First-principles data

| crystal | space group | method | remark | result |
|---|---|---|---|---|
| SrCa3Ti4O12 | Pm | r²SCAN+U, scaled to measurement | relaxed in a mixed state, so perhaps too high | E_em(Mn²⁺) from r²SCAN+U 2.24 eV |
| RhCu2 | P-3m1 | r2SCAN | the magnetic order is undecided | magnetization M 0.0 μ_B/atom |
| Cr3Rh5 | Amm2 | r2SCAN | - | E_form -0.2 eV/atom |
| PtSb15Si16Te48 | P1 | r²SCAN+rVV10 | - | max. atomic moment 0.31 μ_B; μ_0M 0.00 T; ferromagnetic stabilization energy relative to the lowest competing magnetic order -2 meV per magnetic atom |